DFT results

When an adsorbed manganese cluster of 4 atoms on clean GaAs(110) (lowest flat-lying form) is calculated with r2SCAN+rVV10 (remark: an atom lies within the surface; the flat form isn't level), the shortest Mn-Mn distance within the cluster is 2.69 Å, the shortest distance to a surface Ga atom is 2.46 Å, the net Bader charge on the cluster is 2.99 e, the net Hirshfeld spin moment on the cluster is 0.4 μB and the adhesion energy against the free cluster frozen in this shape (positive if bound) is 7.88 eV.

We ran HSE06 hybrid DFT on Cl on O's site next to Hf on Zr's site in monoclinic ZrO2 in P21/c (charge 0, spin 1/2, on the O site with 3 Zr at a mean 2.09 Å, about C1 symmetry, nucleus: Zr with 7 O at 2.03 to 2.32 Å, 4.02 Å from the atom with the most spin) (remark: hardly checked against measurements for such a metal; the orbital term is left out, and may be large; the isotropic part lacks core polarization) and found that its axial ⁹¹Zr hyperfine coupling b (A∥ = a + 2b) is 0.81 MHz.

We ran r2SCAN-D4/SMD//B3LYP-D4 on the oxidation of the Ge–Si bond in Ge(SiH3)3-SiH3 (a cluster model of SiGe) by aqueous H2O2 in the presence of NH3 (3 further explicit waters, etchant at 1 mol/L, its parts already together, an alternative to the lowest path found, multistep oxidation) (remark: this method missed its lab check; ωB97M-V's barriers for Ge and SiGe are far above those from measured etch rates) and found that its Gibbs energy barrier at 25 °C (largest rise from the reactants or any minimum reached first) is 57.4 kJ/mol.

When the reaction Si-O + HBr → Si-Br + H-O of one molecule with one Si-O bond in Si28B6P4O75 glass (a borophosphosilicate with Si, B and P in the atomic proportions 14:3:2) (at one 1.61 Å bond picked as typical, with the attacked Si bonded to 4 O, and the leaving O to 2 Si at an angle of 150° to the bond) is calculated with rev-vdW-DF2 on r2SCAN+rVV10 geometries (remark: not checked against measurements; the glass is a bond-switching model), the energy of the molecule beside the bond before it reacts (relative to the free gas and the empty glass) is -0.28 eV.

We ran DD-r2SCAN on the V_{O}–H_{i} center in monoclinic hafnia (on the O site with 3 Hf neighbours at a mean 2.08 Å, net spin 1 μB at charge +2 and 0 μB at charge +1, in a metastable form at charge +1) (remark: one charge is never the lowest (negative U); the pair isn't bound at some charges; the host also self-traps holes; such values missed their lab check) and found that its emission width at 0 K (hole capture at charge +1) is 0.49 eV.

We ran HSE06 hybrid DFT on the Zr_{Al}–N_{i} center in wurtzite aluminum nitride in P63mc (charge +1, spin 1/2, about C1 symmetry, nucleus: Zr with 6 N at 2.03 to 2.66 Å, part of the defect, 2.06 Å from the atom with the most spin) and found that its quadrupole coupling eQVzz/h of ⁹¹Zr is 43.0 MHz, its field-gradient asymmetry η is 0.56, its net spin on the atom (in its Voronoi cell) is -0.013 electrons, its net s spin on the atom (in its PAW sphere) is -0.002 electrons, its net p spin on the atom (in its PAW sphere) is 0.001 electrons and its net d spin on the atom (in its PAW sphere) is -0.015 electrons.

When an ordered monolayer of the thiol C10H5F17S (R-SH → RS* + ½ H2, R = 1H,1H,2H,2H-perfluorodecyl) on clean Rh(111) single-crystal surface (2.68 molecules per nm², 1 per cell) is calculated with rev-vdW-DF2 (remark: this kind of calculation missed its lab check; such tilts were far too large), the tilt of the tails from the surface normal is 49 degrees.

We ran r2SCAN meta-GGA on an In atom (bonded to 5 O; 3.45 Å from the defect) at an O vacancy holding two H (charge 0; as two H on metals; the missing O was bonded to 3 In; nearest metals In at 1.9 Å, In at 2.1 Å, In at 2.3 Å, In at 3.1 Å and Ga at 3.4 Å) in amorphous In-Ga-Zn oxide (In:Ga:Zn = 2:1:1) (remark: not checked against measurements; a learned potential made the glass; with the core hole its sign may differ) and found that its initial-state In 1s binding-energy shift (relative to its element's mean in the defect-free film) is -0.22 eV and its initial-state In 1s binding-energy shift (relative to the same atom without the defect) is 0.21 eV.

We ran ωB97M-V//ωB97X-D3(BJ) on the vapor-phase conversion of Nb(CH3)3F2 and Al(CH3)3 into Nb(CH3)4F and Al(CH3)2F by exchange of ligands and found that its Eckart tunneling factor at the highest transition state (100 °C) is 1, its Eckart tunneling factor at the highest transition state (200 °C) is 1, its Eckart tunneling factor at the highest transition state (300 °C) is 1 and its Eckart tunneling factor at the highest transition state (400 °C) is 1.

When InAlP2 (space group P-4m2) with 12.5% of the In atoms replaced by Si (1.4×10²¹ cm⁻³) (ordered alloy, periodic array of neutral dopants, at the undoped r2SCAN lattice, no spin-orbit coupling) is calculated with LAK on r2SCAN geometries (remark: not checked against measurements; the sampled k-points may miss some valleys), the Fermi level above the conduction band edge (undoped host with as many electrons in jellium) is 0.355 eV.

When a Zn atom (bonded to 4 O; 3.09 Å from the defect) at an O vacancy holding one H (charge +1; as H on metal; the missing O was bonded to 1 Ga and 3 Zn; nearest metals Zn at 1.9 Å, Ga at 2.0 Å, Zn at 2.0 Å, Zn at 2.4 Å and Zn at 3.1 Å) in amorphous Ga-Zn oxide (Ga:Zn = 1:5) is calculated with r2SCAN meta-GGA (remark: not checked against measurements; a learned potential made the glass; without the cell's charged background, about 0.2 eV higher per unit of positive charge; with the core hole its sign may differ), the initial-state Zn 1s binding-energy shift (relative to its element's mean in the defect-free film) is 0.05 eV and the initial-state Zn 1s binding-energy shift (relative to the same atom without the defect) is -0.09 eV.

When a shorted capacitor of wurtzite Al0.86Sc0.14N (0001) between N-ended NbN(111) electrodes (8 cation planes thick, ordered alloy with zigzag chains of the rarer cation, rock-salt NbN strained to fit the film, single domain, at the interface that the polarization points toward) is calculated with r2SCAN+rVV10 (remark: not checked against measurements; an electrode reconstructed; an interface reacted), the distance from the film's outermost cations to the electrode's first plane is 1.89 Å, the buckling of the electrode's first plane is 0.29 Å, the Bader charge of the nearer half of the electrode is -5.10 e/nm², the mean Bader charge of the film's outermost N is -2.29 e and the greatest height of the film's N beyond its outermost cations is -0.45 Å.

We ran DFT-LDA on Be-substituted rocksalt SrO (2 Be_Sr per 16-f.u. cell) (one quasi-random cell, stress-free, space group P-1, pseudocubic axes a ≤ b ≤ c, single domain at 0 K and fixed strain) (remark: not checked against measurements) and found that its permittivity between fields of ±1 MV/cm (along c) is 15.3, its polarization induced by 1 MV/cm (along c) is 1.27 μC/cm² and its energy density stored at 1 MV/cm (along c) is 0.64 J/cm³.

When an O atom (bonded to 2 Ga and 1 Zn; 3.07 Å from the defect) at interstitial H (charge +1; as a hydroxyl; nearest metals Ga at 2.4 Å, Ga at 2.5 Å, Ga at 2.5 Å, Zn at 3.0 Å and Ga at 3.1 Å) in amorphous gallium-zinc oxide (5:1 Ga:Zn) is calculated with r2SCAN meta-GGA (remark: such values missed their lab check; a learned potential made the glass), the quadrupole coupling C_Q of ¹⁷O is 4.78 MHz and the field-gradient asymmetry η is 0.36.

We ran r2SCAN+rVV10 on rescaled rev-vdW-DF2 geometries on outward diffusion of B at the Al-terminated NiAl(100) surface (1.5 B atoms/nm², from its most stable site 2.15 to 4.3 Å deep to that up to 2.15 Å deep) (remark: not checked against measurements; run without spin, though it may be magnetic; a lower route may have been missed) and found that its overall barrier (without zero-point energy) is 0.27 eV.

We ran r2SCAN+rVV10 on rev-vdW-DF2 geometries on an ordered monolayer of the carboxylic acid C7H5F9O2 (R-COOH → RCOO* + ½ H2, R = 1H,1H,2H,2H-perfluorohexyl) on adsorbate-free RuAl(110) (2.28 molecules per nm², 2 per cell) (remark: this kind of calculation missed its lab check; r2SCAN+rVV10's magnetism here may be an artefact; such changes were mostly too negative) and found that its change in work function on coating is -0.11 eV.